TiMoN2 (P-3m1), +1% biaxial strain in the (0001) plane | PET-OMat-S (machine-learned potential) | cell volume per atom 10.0 A^3/atom
MoN₆Nb₅ (Amm2, no. 38) | PET-OMAD-S (machine-learned potential) | cell volume per atom 10.3 A^3/atom
IO₄PSb₄ (C2/m, no. 12) | PBEsol | cell volume per atom 17.9 A^3/atom
AlGaIn₂P₄ (P-4m2, no. 115) | PBE | cell volume per atom 23.5 A^3/atom